Calculated properties

GGA-PBEsol run on trigonal Cu2AsBr (P3m1), (11-20) surface, 5.3 Å film finished: mean distance to the nearest neighbour = 2.327 Å, distance between the film's outermost nuclei = 4.538 Å, shortest distance between two atoms = 2.282 Å
GGA-PBE run on cubic LaIn3 (Pm-3m), (111) surface, 5.5 Å film finished: mean distance to the nearest neighbour = 3.096 Å, distance between the film's outermost nuclei = 2.826 Å, shortest distance between two atoms = 3.049 Å
GGA-PBEsol run on Mo, (001) surface, 9.4 Å film finished: mean distance to the nearest neighbour = 2.627 Å, distance between the film's outermost nuclei = 7.510 Å, shortest distance between two atoms = 2.601 Å
DFT-LDA run on tetragonal WAs (I4_1md), (110) surface, 5.9 Å film finished: mean distance to the nearest neighbour = 2.501 Å, distance between the film's outermost nuclei = 4.837 Å, shortest distance between two atoms = 2.418 Å
r2SCAN+D3(BJ) run on monoclinic Mo3S4SeTe (Cm), atomically thin sheet, 3 layers finished: mean distance to the nearest neighbour = 2.444 Å, height between the outermost atoms = 16.71 Å, mean spacing of the layers = 6.510 Å
GGA-PBEsol run on rhombohedral ScNbC2 (R-3m), (11-20) surface, 9.5 Å film finished: mean distance to the nearest neighbour = 2.125 Å, distance between the film's outermost nuclei = 7.878 Å, shortest distance between two atoms = 2.034 Å
r²SCAN run on LiRh2As (Fm-3m), (110) surface, 8.3 Å film finished: mean distance to the nearest neighbour = 2.496 Å, distance between the film's outermost nuclei = 7.582 Å, shortest distance between two atoms = 2.440 Å
GGA-PBEsol run on monoclinic Sb4SeTe5 (C2/m), (010) surface, 8.5 Å film finished: mean distance to the nearest neighbour = 2.762 Å, distance between the film's outermost nuclei = 8.191 Å, shortest distance between two atoms = 2.658 Å
GGA-PBEsol run on tetragonal HfZrC2 (P4/mmm), (110) surface, 9.3 Å film finished: mean distance to the nearest neighbour = 2.269 Å, distance between the film's outermost nuclei = 6.981 Å, shortest distance between two atoms = 2.204 Å
PBE+D3(BJ) run on BiSbTe3 (R-3m), sheet, 2 layers finished: mean distance to the nearest neighbour = 3.056 Å, height between the outermost atoms = 17.53 Å, mean spacing of the layers = 9.986 Å
GGA-PBE run on wolframite-type ScTaO4 (P2/c), (001) surface, 5.1 Å film finished: mean distance to the nearest neighbour = 1.908 Å, distance between the film's outermost nuclei = 4.245 Å, shortest distance between two atoms = 1.836 Å
GGA-PBEsol run on hexagonal TiTaSi2 (P-6m2), (11-20) surface, 8.7 Å film finished: mean distance to the nearest neighbour = 2.561 Å, distance between the film's outermost nuclei = 7.140 Å, shortest distance between two atoms = 2.524 Å
GGA-PBEsol run on NiAs-type CrTe, (11-20) surface, 8.1 Å film finished: mean distance to the nearest neighbour = 2.714 Å, distance between the film's outermost nuclei = 6.413 Å, shortest distance between two atoms = 2.691 Å
GGA-PBE run on rhombohedral Cd4SeTe3 (R3m), (11-20) surface, 4.6 Å film finished: mean distance to the nearest neighbour = 2.724 Å, distance between the film's outermost nuclei = 2.948 Å, shortest distance between two atoms = 2.607 Å
PBE+D3(BJ) run on monoclinic FeNbSe4 (Cm), atomically thin sheet, 1 layer finished: mean distance to the nearest neighbour = 2.441 Å, height between the outermost atoms = 3.402 Å, lattice constant a = 3.378 Å, lattice constant b = 5.564 Å
r²SCAN run on zincblende MgSe, (110) surface, 12.6 Å film finished: mean distance to the nearest neighbour = 2.528 Å, distance between the film's outermost nuclei = 10.76 Å, shortest distance between two atoms = 2.487 Å
GGA-PBEsol run on MgHgZnTe3 (Imm2), (100) surface, 6.7 Å film finished: mean distance to the nearest neighbour = 2.688 Å, distance between the film's outermost nuclei = 5.085 Å, shortest distance between two atoms = 2.596 Å
GGA-PBE run on hexagonal MoSiC2 (P6_3mc), (11-20) surface, 6.2 Å film finished: mean distance to the nearest neighbour = 1.875 Å, distance between the film's outermost nuclei = 4.973 Å, shortest distance between two atoms = 1.797 Å
GGA-PBE run on monoclinic Pd2GeSi (P2_1), (001) surface, 10.7 Å film (remark: doubtful: the cells may differ in a second way, such as a distortion that only some of them made, so their differences needn't come from the stated change) finished: mean distance to the nearest neighbour = 2.453 Å, distance between the film's outermost nuclei = 9.360 Å, shortest distance between two atoms = 2.365 Å
r²SCAN run on tetragonal LaScGe (I4/mmm), (100) surface, 4.3 Å film finished: mean distance to the nearest neighbour = 2.837 Å, distance between the film's outermost nuclei = 2.952 Å, shortest distance between two atoms = 2.695 Å
rev-vdW-DF2 run on orthorhombic SnSe (Pnma), atomically thin sheet, 4 layers finished: mean distance to the nearest neighbour = 2.764 Å, height between the outermost atoms = 20.42 Å, mean spacing of the layers = 5.828 Å
GGA-PBEsol run on Sc2CO (P-6m2), (11-20) surface, 7.5 Å film finished: mean distance to the nearest neighbour = 2.103 Å, distance between the film's outermost nuclei = 5.692 Å, shortest distance between two atoms = 2.054 Å
r²SCAN run on orthorhombic CaCl2 (Pnnm), (001) surface, 4.1 Å film finished: mean distance to the nearest neighbour = 2.626 Å, distance between the film's outermost nuclei = 2.706 Å, shortest distance between two atoms = 2.626 Å
GGA-PBE run on monoclinic NiCu2 (C2/m), (100) surface, 15.2 Å film finished: mean distance to the nearest neighbour = 2.478 Å, distance between the film's outermost nuclei = 13.87 Å, shortest distance between two atoms = 2.399 Å
GGA-PBE run on monoclinic TaMoO4 (P2_1/c), (001) surface, 9.9 Å film finished: mean distance to the nearest neighbour = 1.956 Å, distance between the film's outermost nuclei = 10.08 Å, shortest distance between two atoms = 1.890 Å
GGA-PBEsol run on IrTe2 (C2/m), (100) surface, 10.0 Å film finished: mean distance to the nearest neighbour = 2.578 Å, distance between the film's outermost nuclei = 8.453 Å, shortest distance between two atoms = 2.525 Å
DFT-LDA run on sinoite (Si2N2O), (010) surface, 8.2 Å film finished: mean distance to the nearest neighbour = 1.641 Å, distance between the film's outermost nuclei = 6.916 Å, shortest distance between two atoms = 1.603 Å
GGA-PBEsol run on monoclinic TiAl (C2/m), (010) surface, 13.2 Å film finished: mean distance to the nearest neighbour = 2.699 Å, distance between the film's outermost nuclei = 11.65 Å, shortest distance between two atoms = 2.625 Å
DFT-LDA run on rhombohedral Ag3AuS2 (R32), (0001) surface, 5.5 Å film finished: mean distance to the nearest neighbour = 2.281 Å, distance between the film's outermost nuclei = 4.624 Å, shortest distance between two atoms = 2.208 Å
GGA-PBEsol run on monoclinic KVSe2 (C2/c), (001) surface, 10.4 Å film finished: mean distance to the nearest neighbour = 2.543 Å, distance between the film's outermost nuclei = 8.724 Å, shortest distance between two atoms = 2.244 Å
GGA-PBE run on hexagonal close-packed Tc, (0001) surface, 8.8 Å film finished: mean distance to the nearest neighbour = 2.587 Å, distance between the film's outermost nuclei = 6.436 Å, shortest distance between two atoms = 2.587 Å
GGA-PBEsol run on quartz (SiO2) (P3_221), (0001) surface, 12.7 Å film finished: mean distance to the nearest neighbour = 1.602 Å, distance between the film's outermost nuclei = 11.82 Å, shortest distance between two atoms = 1.524 Å